- Sn₂TaZr₂C₂ in #164: DFT-r2SCAN volume 17.1 Å³ per atom
- ThNa₂Br₄Cl₂ in #136: DFT-HSE06 theoretical band gap 5.26 eV